Calculated properties

| formula | space group | case | method | remark | result |
|---|---|---|---|---|---|
| α-quartz SiO2(0001) with 9.7 geminal silanols per nm² | - | band of the Si-O stretch of OH bonded to Si (3 modes per cell) at the reacting site before the step O-H* + SiMe3(NMe2) → O-SiMe3* + HNMe2, supercell cross-section 1.4 nm² | DFT (PBEsol) | - | average bond length for the stretching mode 1.635 Å |
| F-43m InAs containing 5.6×10²⁰ cm⁻³ of Ca_In defects (3.12% of In sites) | - | periodically repeated neutral impurity, at the pure host's r2SCAN+rVV10 lattice constants, SOC not included | HSE06 on r²SCAN geometries | not checked against measurements | penetration of the Fermi level into the valence band of the impurity-free host with as many holes in a uniform negative background 0.193 eV |
| reaction Ir(C2H4)2(Cp)* → Ir(C2H4)2* + (Cp)* on Ir(211) precovered with 5.5 H per nm² | - | cell cross-section 1.82 nm^2 | harmonic transition-state theory on optB88-vdW//rev-vdW-DF2 | the same calculation in rev-vdW-DF2 missed its lab check on clean surfaces' barriers; the barrier may be far too high, as the path may not begin at the reactant's lowest pose; may be too fast, as any rise to the separated fragments isn't counted | log₁₀ of the reaction probability per gas-surface collision at 300 °C, without blocking by the layer 0.0 |
| hydroxylated α-Al2O3(0001) with 15.3 bridging OH per nm² | - | reaction O-H* + TiI4 → O-TiI3* + HI (first ligand exchange), slab area 1.37 nm² per cell | rev-vdW-DF2//r²SCAN+rVV10 | not checked against measurements | adsorption energy prior to reaction (negative values indicate binding) -1.55 eV; final-state energy with the by-product desorbed, referenced to the isolated reactants -0.74 eV; reaction energy from separated reactants to separated products at the most favorable site found -1.34 eV; reaction energy from isolated reactants to adsorbed products (before desorption) -1.22 eV; desorption energy E_des of the gaseous product 0.48 eV |
| monoclinic HfO2 | P21/c | (Sc_Hf + Cu_i) complex, charge +1, spin 1/2, about C1 symmetry, nucleus: Hf with 7 O at 2.04 to 2.27 Å, 3.76 Å from the atom with the most spin | r²SCAN on HSE06 geometries | hardly checked against measurements for such a metal; the isotropic part lacks core polarization | ¹⁷⁷Hf Fermi contact hyperfine interaction 2.68 MHz; axial part (A∥ − A_iso)/2 of the ¹⁷⁷Hf hyperfine tensor 0.80 MHz |
| tetragonal TaAs | I41md | freestanding 1.17 nm (001) film, 8-atomic-layer slab, asymmetric termination, ordered N adsorption on the Ta-terminated top side at a coverage of 8.4 × 10¹⁴ atoms/cm² | DFT (r2SCAN) | not checked against measurements; for the clean film: magnetic here, unlike the bulk, perhaps spuriously | E_ads per N atom (vs. ½ N2, negative = exothermic, ZPE excluded) -1.40 eV |
| rock-salt PbSe | - | F_Se | r²SCAN+rVV10 | - | Q_Bader(F), q = +1 -0.82 e |
| glassy Ga2O3 | - | one triplet O2 molecule, static structure, most stable location in one simulation box, center-to-nearest-atom distance in undisturbed glass: 0.79 Å, shortest O···O contact: 2.45 Å | r²SCAN+rVV10 | a learned potential made the glass; bonds of the glass change; the search can miss sites where the gas takes an electron or reacts | highest harmonic normal-mode frequency of the gas species with the glass network fixed 1570 cm^-1; 2nd highest harmonic frequency from the guest-only partial Hessian 270 cm^-1; 3rd highest harmonic eigenfrequency of the guest with the glass immobilised 260 cm^-1; 4th largest harmonic wavenumber of the guest species with the host immobilized 160 cm^-1; 5th largest harmonic wavenumber of the guest species with the host immobilized 130 cm^-1; 6th largest harmonic wavenumber of the guest species with the host immobilized 90 cm^-1 |
| a-InZnO (In:Zn = 5:1) | - | O atom (bonded to 4 In at 2.21 to 2.23 Å), defect-free, melt-quenched sample 7 | r²SCAN with semicore states | such values missed their lab check; a learned potential made the glass; the sign means little, as η is near 1 | C_Q (e²qQ/h) of ¹⁷O -1.31 MHz |
| RhAl | Pm-3m | Ti on Al's site | RPBE on r²SCAN geometries | not checked against measurements | defect formation energy of dissolved Ti, chemical potentials fixed by bulk Ti and bulk Al 0.47 eV |
| substitutional CH at the Se site in a freestanding GaSe monolayer | - | - | r²SCAN+rVV10 | such values missed their lab check | (+1/0) donor level above the valence band -0.14 eV; (+1/0) donor level below the conduction band 2.73 eV; defect level ε(+1/0) with respect to the vacuum level -6.22 eV; (0/-1) acceptor level above the valence band 0.55 eV; (0/-1) acceptor level below the conduction band 2.04 eV; defect level ε(0/-1) with respect to the vacuum level -5.53 eV |
| the reaction Pt(MeCp)(CH3)2* → Pt(MeCp)(CH3)* + CH3* on Si-terminated PtSi(011) (axes b < a < c) | - | - | r²SCAN+rVV10//rev-vdW-DF2 | the same calculation in rev-vdW-DF2 missed its lab check | E_a from the adsorbed reactant 0.57 eV |
| fluorinated anatase TiO2(101) bearing F at 5.2 terminal and 5.2 bridging sites per nm² | - | C atom (bonded to H, N and C; one of 2 alike) of intact adsorbed pyridine, at a coverage of 0.86/nm² | r²SCAN+rVV10 | - | bond distance R(C–H) 1.08 Å; bond distance R(C–N) 1.34 Å; bond length d(C-C) 1.38 Å; vertical position with respect to the top non-H surface atom prior to adsorption 0.8 Å |
| ZrO2(-111) (monoclinic, clean surface) | - | band of the Hf-Cl stretch of Cl bonded to Hf (one mode per cell) at the reacting site before the step HfCl3* → HfCl2* + Cl* (earlier: HfCl4 dissociates at its bond to Cl), supercell cross-section 1.3 nm² | r²SCAN+rVV10 | not checked against measurements | IR intensity per cell with the field normal to the surface 28 km/mol |
| a-GaZnO (Ga:Zn = 2:1) | - | O atom (neighbours Ga at 1.82 Å (which has 4 O), Ga at 1.86 Å (4 O), Zn at 1.96 Å (4 O); 3.9 Å from the defect) at an O vacancy with one H 2.3 Å away (charge -1; as H on metal; the missing O was bonded to 2 Ga and 1 Zn; the metals nearest to the vacant site are Zn at 1.2 Å, Ga at 1.7 Å, Ga at 2.5 Å, Ga at 3.0 Å and Ga at 3.1 Å) | r²SCAN ΔSCF | not checked against measurements; a learned potential made the glass; metals trap two of the electrons; without the cell's charged background, about 0.2 eV higher per unit of positive charge | O 1s BE shift vs. mean O BE of the defect-free film -0.40 eV |
| MgO(100) (clean surface) | - | F atom (in C4F5; bonded to C, and to Mg of the surface; one of 2 alike) of reacted hexafluorobutadiene (split into C4F5 (on Mg and O) and F (on Mg)), at a coverage of 0.71/nm² | HSE06 ΔSCF on r²SCAN+rVV10 geometries | its lab check passed, but had no case like this; other products may be lower | F 1s core-level binding energy (CLBE, from the surface's pre-adsorption vacuum level, aligned to one measured peak) 691.38 eV |